First-principles data

We ran transition-state theory on rev-vdW-DF2//r2SCAN+rVV10 on the reaction Mo(CO)6 → MoC6O6(NH2)* (in which the surface's Si-N bond parts, with what it took from the surface in brackets) at a full inhibitor layer of HCOOH (bound by HCOOH + NH2* → CHO2* + NH3; 4.3 per nm²) on a-Si3N4 slab terminated by NH2 (4.3 nm⁻²) and NH (4.3 nm⁻²) (1.16 nm² periodic slab, gas held at 10 Pa) (remark: not checked against measurements; its edge-sharing tetrahedra may be unusually reactive; one patch of a glass that a learned potential made; the slab has a lower form; with estimated vibrations) and found that its log10(net TOF / s⁻¹) at 150 °C, without competing reactions is -14.1, its log10(net TOF / s⁻¹) at 250 °C, without competing reactions is -11.8 and its log10(net TOF / s⁻¹) at 350 °C, without competing reactions is -10.3.
When the reaction [C4H12NSi]H* + MoO2Cl2 → [C4H12NSi]MoO2Cl* + HCl at a full inhibitor layer of bis(dimethylamino)dimethylsilane (bound by SiMe2(NMe2)2 + 2 H* → SiC4H13N* + C2H7N; 2.0 per nm²) on OH-terminated a-WO3 (4.1 OH/nm²) as a model for tungsten native oxide (1.46 nm² periodic slab, gas held at 10 Pa) is calculated with transition-state theory on r2SCAN+rVV10 (remark: not checked against measurements; a product has no bond to the surface, and might desorb; from a constrained structure, not a true saddle; one patch of a glass that a learned potential made; other bonds change too; the reference layer relaxed to a lower form; with estimated vibrations), the log10(net TOF / s⁻¹) at 250 °C, without competing reactions is -0.9, the log10(net TOF / s⁻¹) at 400 °C, without competing reactions is -0.9 and the log10(net TOF / s⁻¹) at 550 °C, without competing reactions is -0.8.
When the reaction RuO4 → RuO3* + O* (opening one of the surface's Si-O bonds) on dried amorphous SiO2, with strained, exposed Si and 1.4 free OH per nm² (1.45 nm² cell, gas at 10 Pa) is calculated with transition-state theory on rev-vdW-DF2//r2SCAN+rVV10 (remark: this method missed its lab check on sticking probabilities; a higher saddle may lie on the way; an unconfirmed saddle; one patch of a glass that a learned potential made; the product can fall back, so it assumes a further step that takes 1 s; the slab has a lower form; with estimated vibrations), the log10(net TOF / s⁻¹) at 150 °C, without competing reactions is -12.8, the log10(net TOF / s⁻¹) at 250 °C, without competing reactions is -12.8, the log10(net TOF / s⁻¹) at 350 °C, without competing reactions is -12.8 and the log10(net TOF / s⁻¹) at 450 °C, without competing reactions is -12.8.
When the reaction N-H* + Ru(acac)3 → N-Ru(acac)2* + Hacac (Ru(acac)3 = tris(acetylacetonato)ruthenium) on AlN(0001) with 75% of the surface Al atoms bearing NH2 and 25% bearing NH3 (1.00 nm² periodic slab, gas held at 10 Pa) is calculated with transition-state theory on rev-vdW-DF2//r2SCAN+rVV10 (remark: this method missed its lab check on sticking probabilities; a higher saddle may lie on the way; crowded by its periodic images; the polar slab has an unscreened field), the log10(net TOF / s⁻¹) at 150 °C, without competing reactions is -11.4, the log10(net TOF / s⁻¹) at 250 °C, without competing reactions is -10.1, the log10(net TOF / s⁻¹) at 350 °C, without competing reactions is -9.3 and the log10(net TOF / s⁻¹) at 450 °C, without competing reactions is -8.6.
We ran transition-state theory on optB88-vdW//r2SCAN+rVV10 on the reaction MoO2Cl2 → MoO2Cl* + Cl* at a full inhibitor layer of ethanol (bound by EtOH → C2H5O* + ½ H2; 4.7 per nm²) on clean Cu(111) (1.48 nm² periodic slab, gas held at 10 Pa) (remark: not checked against measurements; the product can fall back, so it assumes a further step that takes 1 s; with estimated vibrations) and found that its log10(net TOF / s⁻¹) at 250 °C, without competing reactions is 2.0, its log10(net TOF / s⁻¹) at 400 °C, without competing reactions is -0.3 and its log10(net TOF / s⁻¹) at 550 °C, without competing reactions is -2.5.
We ran transition-state theory on r2SCAN+rVV10 on the reaction BuSH → SBu* + H* (by S-H scission, opening one of the surface's Si-Ge bonds; BuSH = butanethiol) on Si0.5Ge0.5(100), with OH on each dimer's Si and H on its Ge, on alternate sides of the row (1.22 nm² periodic slab, gas held at 10 Pa) (remark: this method missed its lab check on sticking probabilities; one random arrangement of the alloy; the product can fall back, so it assumes a further step that takes 1 s) and found that its log10(net TOF / s⁻¹) at 150 °C, without competing reactions is -8.5, its log10(net TOF / s⁻¹) at 250 °C, without competing reactions is -7.1, its log10(net TOF / s⁻¹) at 350 °C, without competing reactions is -7.5 and its log10(net TOF / s⁻¹) at 450 °C, without competing reactions is -8.3.
We ran transition-state theory on r2SCAN+rVV10 on the reaction [C2H6N]* + Mo(C6H6)2 → [C2H6N]Mo(C6H6)* + C6H6 at a full inhibitor layer of bis(dimethylamino)dimethylsilane (bound by SiMe2(NMe2)2 → SiC4H12N* + C2H6N*; 1.1 per nm²), less one molecule per cell, on bare (100) face of TiN (1.78 nm² periodic slab, gas held at 10 Pa) (remark: not checked against measurements; a structure isn't fully relaxed; from a constrained structure, not a true saddle; its electronic state is in doubt; with estimated vibrations) and found that its log10(net TOF / s⁻¹) at 150 °C, without competing reactions is -17.1, its log10(net TOF / s⁻¹) at 250 °C, without competing reactions is -13.8 and its log10(net TOF / s⁻¹) at 350 °C, without competing reactions is -11.5.
We ran transition-state theory on HSE06-D3(BJ)//r2SCAN+rVV10 on the reaction GeH4 → GeH3* + H* (with the H going to the surface's O) on OH-terminated amorphous Al2O3 (7.2 OH nm⁻²) (1.11 nm² periodic slab, gas held at 10 Pa) (remark: r2SCAN+rVV10 missed its lab check on sticking probabilities; includes a surface proton's move; one patch of a glass that a learned potential made; the product can fall back, so it assumes a further step that takes 1 s; the slab has a lower form; with estimated vibrations) and found that its log10(net TOF / s⁻¹) at 150 °C, without competing reactions is -12.5, its log10(net TOF / s⁻¹) at 250 °C, without competing reactions is -12.4, its log10(net TOF / s⁻¹) at 350 °C, without competing reactions is -12.2 and its log10(net TOF / s⁻¹) at 450 °C, without competing reactions is -12.1.
When the reaction [C5H14NSi]* + Hf(OiPr)4 → OiPr* + [C5H14NSi]Hf(OiPr)3* (Hf(OiPr)4 = tetraisopropoxohafnium) at a full inhibitor layer of (dimethylamino)trimethylsilane (bound by SiMe3(NMe2) → SiC5H14N* + ½ H2; 1.9 per nm²) on clean Ru(0001) (1.57 nm² periodic slab, gas held at 10 Pa) is calculated with transition-state theory on r2SCAN+rVV10 (remark: not checked against measurements; an unconfirmed saddle; the product can fall back, so it assumes a further step that takes 1 s; with estimated vibrations), the log10(net TOF / s⁻¹) at 150 °C, without competing reactions is -19.9, the log10(net TOF / s⁻¹) at 250 °C, without competing reactions is -19.4 and the log10(net TOF / s⁻¹) at 350 °C, without competing reactions is -19.0.
We ran transition-state theory on r2SCAN+rVV10 on the reaction MoO2Cl2 → MoOCl2* + O* at a full inhibitor layer of butylamine (bound by BuNH2 → C4H10N* + ½ H2; 5.9 per nm²), less one molecule per cell, on bare Mo(110) (1.54 nm² cell, gas at 10 Pa) (remark: not checked against measurements; from a constrained structure, not a true saddle; other bonds change too; the adsorbed precursor is ionized, so this holds only at about one per cell; the top may be a constrained point on the way into the layer; with estimated vibrations) and found that its log10(net TOF / s⁻¹) at 250 °C, without competing reactions is 4.2, its log10(net TOF / s⁻¹) at 400 °C, without competing reactions is 4.0 and its log10(net TOF / s⁻¹) at 550 °C, without competing reactions is 3.6.
When the reaction O-H* + Hf(NMe2)4 → O-Hf(NMe2)3* + HNMe2 (Hf(NMe2)4 = tetrakis(dimethylamido)hafnium) at a full inhibitor layer of pyrrole (bound by pyrrole + OH* → C4H4N* + H2O; 3.3 per nm²) on amorphous HfO2 with 6.7 OH per nm² (1.19 nm² cell, gas at 10 Pa) is calculated with transition-state theory on ωB97M-V//r2SCAN+rVV10 (remark: not checked against measurements; an unconfirmed saddle; one patch of a glass that a learned potential made; with estimated vibrations), the log10(net TOF / s⁻¹) at 150 °C, without competing reactions is -4.0, the log10(net TOF / s⁻¹) at 250 °C, without competing reactions is -4.6 and the log10(net TOF / s⁻¹) at 350 °C, without competing reactions is -5.1.
When the reaction Ru(tmm)(CO)3 → C7H5O3Ru* + H* (by C-H scission; Ru(tmm)(CO)3 = tricarbonyl(trimethylenemethane)ruthenium) at a full inhibitor layer of butanethiol (bound by BuSH → C4H9S* + ½ H2; 5.4 per nm²), less one molecule per cell, on bare Pt(111) (1.67 nm² cell, gas at 10 Pa) is calculated with transition-state theory on r2SCAN+rVV10 (remark: not checked against measurements; an unconfirmed saddle; assumes that the H is carried off; with estimated vibrations), the log10(net TOF / s⁻¹) at 150 °C, without competing reactions is -10.2, the log10(net TOF / s⁻¹) at 250 °C, without competing reactions is -8.6 and the log10(net TOF / s⁻¹) at 350 °C, without competing reactions is -7.5.